DFT results

Crystal & Symmetry & System & Functional & Remark & Result \\
\hline
monoclinic Fe2IrRh3Pt3 intermetallic & Cm & (010) in-plane biaxial strain of +1.5% & DFT-PBEsol & not the ground state & average DOS within approximately ±0.2 eV of the Fermi level 1.265 states/eV per atom; spin polarization ratio near the Fermi energy 5.06 %; maximum spin magnetic moment on a single atom 2.934 μB; strain energy per atom 6.494 meV/atom; direction-averaged in-plane stress σ_ip (positive for tension) 4.749 GPa \\
hexagonal FeAl5 intermetallic & P-62m & - & DFT-PBEsol & - & average DOS within approximately ±0.2 eV of the Fermi level 0.529 states/eV per atom; spin polarization ratio near the Fermi energy 15.00 % \\
monoclinic SnHfSe2Te2 & Cm & with the lattice vectors of HfTiSe2Te2 & HSE06+D3(BJ) & - & average DOS within approximately ±0.2 eV of the Fermi level 0.195 states/eV per atom \\
Li3In2 & R-3m & -0.5% biaxial strain in the (0001) plane & DFT-r2SCAN & - & average DOS within approximately ±0.2 eV of the Fermi level 0.197 states/eV per atom; strain energy per atom 0.550 meV/atom; direction-averaged in-plane stress σ_ip (positive for tension) -0.559 GPa \\
rhombohedral BaCa6 intermetallic & R-3 & - & SOGGA & - & average DOS within approximately ±0.2 eV of the Fermi level 1.421 states/eV per atom \\
hexagonal ordered ZrPtGa0.5Al0.5 & P-6m2 & under +2.25% shear between [1-100] and [0001] & DFT-r2SCAN & - & average DOS within approximately ±0.2 eV of the Fermi level 0.573 states/eV per atom; strain energy per atom 1.438 meV/atom; shearing stress (τ) 1.165 GPa \\
orthorhombic cerium cobalt silicide CeCoSi2 & Cmcm & - & OFR2 & - & average DOS within approximately ±0.2 eV of the Fermi level 0.921 states/eV per atom \\
cubic CrMg6 intermetallic & Fm-3m & - & DFT-PBEsol & not the ground state & average DOS within approximately ±0.2 eV of the Fermi level 0.535 states/eV per atom; arithmetic mean of the Voigt and Reuss shear moduli 20.46 GPa; Hill Young's modulus E_H 51.96 GPa; c11 49.94 GPa; c12 31.40 GPa; c44 34.50 GPa \\
tetragonal Zr2PdCu intermetallic & P4/mmm & +2% [110] uniaxial strain, lateral dimensions fixed & DFT (LDA) & - & average DOS within approximately ±0.2 eV of the Fermi level 1.124 states/eV per atom; avg. Fermi velocity v_F 3.212 10⁵ m/s \\
MgCrRh2 & P4/mmm & - & DFT-PBEsol & - & average DOS within approximately ±0.2 eV of the Fermi level 0.864 states/eV per atom; avg. Fermi velocity v_F 2.195 10⁵ m/s; spin polarization ratio near the Fermi energy 74.22 %; arithmetic mean of the Voigt and Reuss shear moduli 64.04 GPa; Hill Young's modulus E_H 169.7 GPa; c11 242.1 GPa \\
monoclinic Mn5Fe intermetallic & Cm & (100) in-plane biaxial strain of -1.6% & DFT-PBEsol & - & average DOS within approximately ±0.2 eV of the Fermi level 1.189 states/eV per atom; strain energy per atom 9.755 meV/atom; direction-averaged in-plane stress σ_ip (positive for tension) -9.858 GPa \\
monoclinic ordered Sn0.5Ge0.125Si0.375 & Cm & (001) in-plane biaxial strain of +0.8% & DFT-PBEsol & - & average DOS within approximately ±0.2 eV of the Fermi level 0.064 states/eV per atom; strain energy per atom 1.005 meV/atom; direction-averaged in-plane stress σ_ip (positive for tension) 0.816 GPa \\
MoCr5AlGa & Pmm2 & +1.2% biaxial strain in the (001) plane & GAM & - & average DOS within approximately ±0.2 eV of the Fermi level 0.687 states/eV per atom \\
orthorhombic Ru2PtAl3 intermetallic & Cmmm & - & HISS & doubtful: the average over energy may be far from the value at the Fermi level itself, and can even change the other way & average DOS within approximately ±0.2 eV of the Fermi level 0.164 states/eV per atom \\
tetragonal WMo8 intermetallic & I4/mmm & - & DFT-r2SCAN & - & average DOS within approximately ±0.2 eV of the Fermi level 0.544 states/eV per atom \\
tetragonal FeCo8 intermetallic & I4/mmm & - & DFT-PBEsol & - & average DOS within approximately ±0.2 eV of the Fermi level 1.053 states/eV per atom; spin polarization ratio near the Fermi energy -69.31 %; maximum spin magnetic moment on a single atom 2.542 μB; magnetocrystalline anisotropy energy (positive for an easy axis) 0.003 meV/atom; magnetocrystalline anisotropy energy per unit volume (positive values favor an easy axis) 0.052 MJ/m³; orbital moment of the most magnetic element 0.056 μB \\
tetragonal IrCoAl2 intermetallic & P4/mmm & - & rSCAN & - & average DOS within approximately ±0.2 eV of the Fermi level 0.211 states/eV per atom; avg. Fermi velocity v_F 6.390 10⁵ m/s; spin polarization ratio near the Fermi energy 39.92 %; maximum spin magnetic moment on a single atom 0.619 μB \\
CoPt5Zn4 & P4/mmm & +1% biaxial strain in the (001) plane, other dimensions held & DFT-r2SCAN & - & average DOS within approximately ±0.2 eV of the Fermi level 0.329 states/eV per atom; spin polarization ratio near the Fermi energy -31.01 %; maximum spin magnetic moment on a single atom 2.260 μB; strain energy per atom 3.854 meV/atom; direction-averaged in-plane stress σ_ip (positive for tension) 4.292 GPa \\
tetragonal ordered In0.75Ga0.25As0.75P0.25 & P4/mmm & - & DFT (LDA) & - & average DOS within approximately ±0.2 eV of the Fermi level 0.556 states/eV per atom \\
Heusler GaCo2Fe & - & - & BEEF-vdW & - & average DOS within approximately ±0.2 eV of the Fermi level 0.284 states/eV per atom; avg. Fermi velocity v_F 6.023 10⁵ m/s; spin polarization ratio near the Fermi energy 49.47 %; arithmetic mean of the Voigt and Reuss shear moduli 86.49 GPa; Hill Young's modulus E_H 224.1 GPa; c11 245.3 GPa \\
trigonal Ti2N2Se & P-3m1 & - & r2SCAN+D3(BJ) & - & average DOS within approximately ±0.2 eV of the Fermi level 0.120 states/eV per atom \\
tetragonal Ag2NaGeSi & I4mm & - & PBEsol+SOC & - & average DOS within approximately ±0.2 eV of the Fermi level 0.415 states/eV per atom \\
orthorhombic Mo2Ti2CN & Imm2 & (100) in-plane biaxial strain of -3% & DFT-PBEsol & - & average DOS within approximately ±0.2 eV of the Fermi level 0.826 states/eV per atom; strain energy per atom 24.56 meV/atom; direction-averaged in-plane stress σ_ip (positive for tension) -11.06 GPa \\
tetragonal cadmium ruthenium nickel carbide CdRuNi2C & P4/mmm & +4.5% axial strain in the [100] direction & r2SCAN+rVV10 & - & average DOS within approximately ±0.2 eV of the Fermi level 0.406 states/eV per atom; strain energy per atom 17.03 meV/atom; axial stress under uniaxial loading (tensile positive) 9.812 GPa \\